First-principles data

With r²SCAN+U, we obtain for Sr7CaCo3Fe5O24 (Cm, monoclinic) a DOS at E_F of 0.11 per eV per atom.
Calculations on Ti4MnFe (P4/mmm, tetragonal) with r2SCAN meta-GGA yield a DOS at E_F of 0.44 per eV per atom.
Calculations on TaNbBeB (Amm2) with r2SCAN meta-GGA yield a DOS at E_F of 0.36 per eV per atom.
With r2SCAN meta-GGA, we obtain for Mo2Ru5GaB2 (P4/mbm, tetragonal) a DOS at E_F of 0.30 per eV per atom.
Calculations on Ca2Co7P4 (Pmn2_1, orthorhombic) with r2SCAN meta-GGA yield a DOS at E_F of 0.51 per eV per atom.
With r2SCAN meta-GGA, we obtain for Ti2WB6 (P6/mmm, hexagonal) a DOS at E_F of 0.27 per eV per atom.
With r2SCAN meta-GGA, we obtain for BaRhPdSn2 (I-4m2, tetragonal) a DOS at E_F of 0.63 per eV per atom.
With r2SCAN meta-GGA, we obtain for Ba2CaAu4Ge3 (P-4m2) a DOS at E_F of 0.42 per eV per atom.